Calculated properties

When a C atom (in C2H5O; bonded to 3 H and C) of reacted SiMe3(OEt) (split into C3H9Si (on O) and C2H5O (on Mo)) on p(2×1)-O/Mo(110) (0.5 ML, threefold hollow) (at a coverage of 0.89/nm²) is calculated with r²SCAN on r²SCAN+rVV10 geometries (remark: other products may be lower), the Q_Bader of C (ground state) is 0.00 e, the final-state partial charge on C from Bader analysis, including the charge of the core hole is -1.16 e and the change in adsorbate Bader electron population from the ground state to the core-hole state (overestimates electron transfer) is 0.31. When a C atom (in C5O5W; bonded to O and W; one of 5 alike) of reacted W(CO)6 (split into C5O5W (on Si) and CO (on Si)) on unpassivated silicon (100) in the p(2×2) tilted-dimer structure (at a coverage of 0.85/nm²) is calculated with r²SCAN on r²SCAN+rVV10 geometries (remark: other products may be lower), the Q_Bader of C (ground state) is 0.84 e and the difference between the highest and lowest initial-state C 1s shifts of like atoms is 0.51 eV. When a C atom (bonded to H, O and 2 C) of intact adsorbed AlMe2(OiPr) on bare Ir(111) (coverage 0.98 per nm²) is calculated with r²SCAN on r²SCAN+rVV10 geometries (remark: partly dissociated, with a bond stretched by over 18%), the Q_Bader of C (ground state) is 0.47 e, the final-state partial charge on C from Bader analysis, including the charge of the core hole is -0.57 e and the change in adsorbate Bader electron population from the ground state to the core-hole state (overestimates electron transfer) is 0.47. When a C atom (in C5H13OSi; bonded to 3 H and C; one of 2 alike) of the adsorbed product of the step O-SiMe2(NMe2)* + iPrOH → O-SiMe2(OiPr)* + HNMe2 (earlier: SiMe2(NMe2)2 binds at O-H and loses NMe2 as HNMe2) on SiO2(101) (α-cristobalite, single SiOH: 4.9 nm⁻²) (at a coverage of 0.61/nm²) is calculated with r²SCAN on r²SCAN+rVV10 geometries (remark: the product may have lower forms), the Q_Bader of C (ground state) is 0.09 e, the final-state partial charge on C from Bader analysis, including the charge of the core hole is -1.08 e, the change in adsorbate Bader electron population from the ground state to the core-hole state (overestimates electron transfer) is 0.06 and the difference between the highest and lowest initial-state C 1s shifts of like atoms is 0.28 eV.